DFT results

Nd5CuBi3 (P6_3/mcm, No. 193) | r2SCAN+rVV10 | formation energy from the elements -0.86 eV per atom